| crystal | space group | case | functional | remark | result |
|---|---|---|---|---|---|
| 4H-silicon carbide | P63mc | oxygen–carbon complex (O(i)–C(i)), most favourable atomic arrangement for each defect charge | HSE06 hybrid DFT | not checked against measurements | relaxation volume (charge 0) 17.7 Å³; slope of the formation energy with tensile biaxial strain in the (001) plane (charge 0) -290 meV/%; slope of the formation energy with tensile strain under uniaxial stress along [100] (charge 0, minimum over orientations) -166 meV/%; slope of the formation energy with tensile strain under uniaxial stress along [100] (charge 0, maximum over orientations) -18 meV/% |
| diamond cubic silicon | Fd-3m | interstitial chlorine atom (Cl(i)), at the lowest point of the migration energy curve | DFT (PBEsol) | the same calculation in r2SCAN missed its lab check | relaxation volume (charge +1, Fermi level at the valence band top) 19.3 Å³; relaxation volume (charge +1, Fermi level at the conduction band bottom) 16.2 Å³ |